## N₂H₄ adsorbed at the bare (100) facet of TiN, adsorbed without dissociation, 0.86/nm²
r2SCAN+rVV10 results
remark: the program warned about an electronic state
shortest bond from adsorbate N to surface Ti: 2.43 Å
largest change in N-N bond length on adsorption: 0.013 Å
largest change in N-H bond length on adsorption: 0.007 Å